First-principles data

1. Ti4CO5 (100) (space group C2/m): r2SCAN surface energy 0.82 J/m2
2. In2BiP (space group I-42d), (101) surface: r2SCAN+rVV10 surface energy 0.68 J/m2
3. BeSiAsP (012) (space group I212121): r2SCAN surface energy 1.13 J/m2
4. CoAs2O6 (space group P-31m), (0001) surface: r2SCAN (remark: may be polar) surface energy 1.79 J/m2
5. Ba2AuBi (111) (space group Fm-3m): r2SCAN surface energy 0.42 J/m2
6. HfMnGe (0001) (space group P-62m): r2SCAN surface energy 2.12 J/m2
7. Fe3B2 (201) (space group P4/mbm): r2SCAN surface energy 2.51 J/m2
8. La6TaO12 (space group R-3), (21-34) surface: r2SCAN surface energy 0.80 J/m2
9. Ca4PdCu3 (001) (space group Pmm2): r2SCAN surface energy 0.51 J/m2
10. L10 platinum manganese (102): r2SCAN surface energy 2.07 J/m2
11. ZnSc3N2 (20-21) (space group P63/mmc): r2SCAN (remark: perhaps lowered by a distortion) surface energy 1.33 J/m2
12. ScPt7Si2 (space group I4/mmm), (116) surface: r2SCAN surface energy 1.74 J/m2
13. ZrGe2O6 (10-12) (space group P-31m): r2SCAN surface energy 1.38 J/m2
14. Sr2IrO5 (space group Pnma), (101) surface: r2SCAN+rVV10 surface energy 0.88 J/m2
15. Ca2PtSi2 (121) (space group Immm): r2SCAN surface energy 0.89 J/m2
16. Zr2CoGe2 (001) (space group C2/m): r2SCAN surface energy 1.78 J/m2
17. NiRh3Zn4 (103) (space group P4/mmm), NSP calculation: r2SCAN surface energy 1.99 J/m2
18. Rh8Pd (space group I4/mmm), (411) surface: r2SCAN surface energy 2.39 J/m2
19. InGeSe (0001) (space group R-3m): r2SCAN surface energy 0.03 J/m2
20. Ba3Sb2P (11-20) (space group P-62m): r2SCAN (remark: may be polar) surface energy 0.63 J/m2
21. Y10NiAl3 (space group P63/mmc), (10-13) surface: r2SCAN surface energy 1.19 J/m2
22. TbMgCo4 (100) (space group F-43m): r2SCAN surface energy 1.80 J/m2
23. BaMgO2 (10-10) (space group P3121): r2SCAN surface energy 1.05 J/m2
24. Fe13Rh3 (space group P4/mmm), (221) surface: r2SCAN surface energy 2.61 J/m2
25. HgSnBi2 (space group Pmmn), (011) surface: r2SCAN+rVV10 surface energy 0.51 J/m2
26. Pd5P (20-3) (space group C2/m): r2SCAN surface energy 1.32 J/m2
27. Th2TcAl3 (space group P63/mmc), (11-20) surface: r2SCAN surface energy 1.51 J/m2
28. MnGe (manganese monogermanide) (space group P63/mmc), (11-24) surface plane: r2SCAN surface energy 1.31 J/m2
29. sulvanite Cu3VS4 (100) (space group P-43m): r2SCAN surface energy 0.56 J/m2
30. Sc3Sn (30-31) (space group P63/mmc): r2SCAN surface energy 1.19 J/m2
31. Ca5Ni3 (201) (space group C2/m), NSP calculation: r2SCAN surface energy 0.52 J/m2
32. alpha-silver antimony sulfide (31-2) (space group C2/c): r2SCAN+rVV10 surface energy 0.45 J/m2